First-principles data

We ran r2SCAN on an H atom (of a hydroxyl; nearest O at 0.974 and 2.26 Å; its O has Ga at 1.93 Å (which has 4 O), In at 2.21 Å (5 O)) at interstitial H (charge +1; as a hydroxyl; nearest metals Ga at 2.4 Å, Ga at 2.6 Å, In at 2.6 Å, Zn at 2.8 Å and In at 3.3 Å) in amorphous In-Ga-Zn oxide (In:Ga:Zn = 1:4:1) (remark: such values missed their lab check, which had only other elements; a learned potential made the glass; includes a lasting rearrangement of the glass) and found that its ²H C_Q is 0.273 MHz and its quadrupole asymmetry parameter η is 0.07. We ran r2SCAN on an H atom (of a hydroxyl; nearest O at 0.969 and 2.12 Å; its O has Ga at 1.89 Å (which has 4 O), Zn at 2.03 Å (4 O)) at interstitial H (charge -1; as a hydroxyl; nearest metals Ga at 2.5 Å, Zn at 2.6 Å, Ga at 2.7 Å, Zn at 2.7 Å and Zn at 2.7 Å) in amorphous Ga-Zn-O with Ga:Zn = 1:2 (remark: such values missed their lab check, which had only other elements; a learned potential made the glass; metals trap two of the electrons, and in HSE06 such forms are almost never as stable as charge +1) and found that its ²H C_Q is 0.282 MHz and its quadrupole asymmetry parameter η is 0.07. We ran r2SCAN on an H atom (neighbours Ga at 1.60 Å (which has 3 O); nearest O at 2.73 and 2.82 Å) at an O vacancy holding one H (charge +1; as H on metal; the missing O was bonded to 1 In, 1 Ga and 1 Zn; nearest metals Ga at 1.8 Å, Zn at 2.3 Å, In at 2.6 Å, Ga at 3.2 Å and Zn at 3.3 Å) in amorphous In-Ga-Zn oxide (In:Ga:Zn = 1:2:1) (remark: such values missed their lab check, which had only other elements; a learned potential made the glass) and found that its ²H C_Q is 0.065 MHz and its quadrupole asymmetry parameter η is 0.02. When an H atom (neighbours Zn at 1.63 Å (which has 3 O), Zn at 1.79 Å (3 O); nearest O at 2.55 and 2.68 Å) at an O vacancy holding one H (charge -1; as H on metal; the missing O was bonded to 4 Zn; nearest metals Zn at 1.6 Å, Zn at 1.8 Å, Zn at 1.8 Å, Zn at 2.3 Å and Zn at 3.1 Å) in amorphous phase of In-Ga-Zn-O with 1:3:6 cation stoichiometry is calculated with r2SCAN (remark: such values missed their lab check, which had only other elements; a learned potential made the glass; metals trap two of the electrons, and in HSE06 such forms are almost never as stable as charge +1), the ²H C_Q is 0.068 MHz and the quadrupole asymmetry parameter η is 0.29. When an H atom (neighbours Zn at 1.71 Å (which has 3 O), In at 1.86 Å (4 O); nearest O at 2.67 and 2.78 Å) at interstitial H (charge -1; as H on metal; nearest metals Zn at 1.7 Å, In at 1.8 Å, In at 2.6 Å, In at 3.3 Å and Ga at 3.7 Å) in amorphous phase of In-Ga-Zn-O with 3:2:1 cation stoichiometry is calculated with LAK on r2SCAN geometries (remark: such values missed their lab check, which had only other elements; a learned potential made the glass; usually not the lowest form at this charge), the ²H C_Q is 0.069 MHz and the quadrupole asymmetry parameter η is 0.29. When an H atom (neighbours Zn at 1.62 Å (which has 3 O), Zn at 1.69 Å (4 O); nearest O at 2.72 and 2.80 Å) at an O vacancy holding one H (charge -1; as H on metal; the missing O was bonded to 1 Ga and 2 Zn; nearest metals Ga at 1.6 Å, Zn at 1.7 Å, Zn at 2.3 Å, Zn at 3.1 Å and Zn at 3.2 Å) in amorphous In-Ga-Zn oxide (In:Ga:Zn = 1:1:4) is calculated with r2SCAN (remark: such values missed their lab check, which had only other elements; a learned potential made the glass; metals trap two of the electrons, and in HSE06 such forms are almost never as stable as charge +1), the ²H C_Q is 0.079 MHz and the quadrupole asymmetry parameter η is 0.28. We ran LAK on r2SCAN geometries on an H atom (neighbours In at 1.85 Å (which has 5 O), In at 1.97 Å (5 O); nearest O at 2.46 and 2.50 Å) at an O vacancy with one H 3.7 Å away (charge -1; as H on metal; the missing O was bonded to 4 In; the metals nearest to the vacant site are Ga at 1.7 Å, In at 1.7 Å, In at 1.8 Å, In at 3.2 Å and Zn at 3.6 Å) in amorphous phase of In-Ga-Zn-O with 4:1:1 cation stoichiometry (remark: such values missed their lab check, which had only other elements; a learned potential made the glass; it may ionize in a larger cell; metals trap two of the electrons, and in HSE06 such forms are almost never as stable as charge +1) and found that its ²H C_Q is 0.063 MHz and its quadrupole asymmetry parameter η is 0.05. We ran r2SCAN on an H atom (of a hydroxyl; nearest O at 0.973 and 2.18 Å; its O has Zn at 2.08 Å (which has 5 O), In at 2.23 Å (6 O), In at 2.28 Å (7 O)) at interstitial H (charge +1; as a hydroxyl; nearest metals Zn at 2.5 Å, In at 2.7 Å, Zn at 2.7 Å, In at 2.8 Å and Ga at 3.1 Å) in amorphous phase of In-Ga-Zn-O with 2:3:1 cation stoichiometry (remark: such values missed their lab check, which had only other elements; a learned potential made the glass; includes a lasting rearrangement of the glass) and found that its ²H C_Q is 0.275 MHz and its quadrupole asymmetry parameter η is 0.03. When an H atom (neighbours In at 1.74 Å (which has 4 O); nearest O at 2.62 and 2.71 Å) at an O vacancy holding two H (charge 0; as two H on metals; the missing O was bonded to 1 In and 2 Zn; nearest metals Zn at 2.0 Å, In at 2.1 Å, Zn at 2.3 Å, In at 3.4 Å and In at 3.4 Å) in amorphous In-Zn-O with In:Zn = 2:1 is calculated with LAK on r2SCAN geometries (remark: such values missed their lab check, which had only other elements; a learned potential made the glass), the ²H C_Q is 0.064 MHz and the quadrupole asymmetry parameter η is 0.08. We ran r2SCAN on an H atom (of a hydroxyl; nearest O at 0.996 and 1.63 Å; its O has Ga at 1.87 Å (which has 4 O), In at 2.17 Å (5 O)) at an O vacancy holding two H (charge +2; as one H on metal and a hydroxyl; the missing O was bonded to 1 Ga and 3 Zn; nearest metals Zn at 1.9 Å, Zn at 2.0 Å, Zn at 2.3 Å, Ga at 3.1 Å and Zn at 3.4 Å) in amorphous phase of In-Ga-Zn-O with 2:1:3 cation stoichiometry (remark: such values missed their lab check, which had only other elements; a learned potential made the glass) and found that its ²H C_Q is 0.200 MHz and its quadrupole asymmetry parameter η is 0.08. When an H atom (neighbours Zn at 1.62 Å (which has 3 O), Ga at 1.76 Å (4 O); nearest O at 2.25 and 2.48 Å) at interstitial H (charge -1; as H on metal; nearest metals Zn at 1.6 Å, Ga at 1.8 Å, Ga at 2.7 Å, Ga at 2.8 Å and Ga at 2.8 Å) in amorphous Ga-Zn oxide (Ga:Zn = 5:1) is calculated with HSE06 on r2SCAN geometries (remark: such values missed their lab check, which had only other elements; a learned potential made the glass; usually not the lowest form at this charge), the ²H C_Q is 0.078 MHz and the quadrupole asymmetry parameter η is 0.21. We ran r2SCAN on an H atom (neighbours Ga at 1.69 Å (which has 2 O), In at 1.92 Å (4 O); nearest O at 2.55 and 2.61 Å) at an O vacancy with one H 2.8 Å away (charge -1; as H on metal; the missing O was bonded to 3 Ga; the metals nearest to the vacant site are Ga at 1.5 Å, Ga at 1.7 Å, Ga at 2.2 Å, Ga at 3.2 Å and Ga at 3.3 Å) in amorphous In-Ga-O with In:Ga = 1:5 (remark: such values missed their lab check, which had only other elements; a learned potential made the glass; metals trap two of the electrons, and in HSE06 such forms are almost never as stable as charge +1) and found that its ²H C_Q is 0.065 MHz and its quadrupole asymmetry parameter η is 0.34.